Ca2Pt3NiSi4 (P-4m2), neutral Si vacancy (site 2 of 3), 30-atom cell, from the pure elements / r2SCAN+SOC (remark: doubtful: it includes the strain energy of another functional's geometry) / E$_{form}$: 1.3 eV
MgCu$_{2}$O$_{4}$ (I4$_{1}$/amd, No. 141), neutral hydrogen interstitial, 28-atom simulation cell / HISS / theoretical energy separation between the highest filled and lowest empty states: 1.427 eV / total magnetization of the cell: 1 Bohr magnetons / maximum site-projected spin moment: 0.747 Bohr magnetons
Ta3MoN2 (P3m1), S substituting for N (next to 6 Ta), 1 in 8 / r2SCAN+SOC / N(E) within ~0.4 eV of E$_{F}$: 0.543 states/eV per atom
V$_{2}$AuS$_{4}$ (Imm2, No. 44), (110) slab, thickness t = 6.1 Å / PBEsol+DMFT / largest persistent d-electron local moment in the paramagnet: 0.356 Bohr magnetons / max. d-shell μ$_{inst}$: 1.788 Bohr magnetons / m*/m$_{band}$: 1.288